DFT results

r2SCAN+rVV10 run on VN(100)/KAuO2(010) interface (remark: this method failed a lab check: work of separation) finished: ideal work of separation (W_sep) = 0.32 J m-2